Computed values

| Formula | Space group | Method | Calculated band gap Eg [eV] | experiment |
|---|---|---|---|---|
| FrAs4O6At | P6/mmm | HSE06 | 3.2 | - |
| Na2CdZrS4 | P2/m | HSE06 | 1.6 | - |
| Cs2PdPoO6 | P-3m1 | HSE06 | 3.4 | - |
| C12H10N2S6 | P-1 | HSE06 | 1.3 | - |
| Y2HfO5 | Cmcm | HSE06 | 5.8 | - |
| C4H4CoN2O10V4 | P2_1/m | HSE06 | 1.6 | - |
| FrBaVSe4 | P2_1/m | r²SCAN+rVV10 | 1.3 | - |
| FrKAuSb | P21/m | HSE06 | 1.0 | - |
| C21H15NS | P-1 | r²SCAN+rVV10 | 2.2 | - |
| Ca(NH3)(H5BN)2 | P2_1/c | HSE06 | 6.0 | - |
| Au6Ge2Sb | C2/m | r2SCAN | 0.0 | - |
| La3YTe6 | R-3 | r²SCAN+rVV10 | 1.2 | - |
| Rb2Hf(PO4)2 | P-3 | HSE06 | 6.6 | - |
| CeZn | Pm-3m | r2SCAN | 0.0 | band gap 0 eV (CsCl type, a metal, no gap) |
| NiAs-type ZrTe | - | HSE06 | 0.0 | - |
| InUS4 | P2/m | HSE06 | 2.3 | - |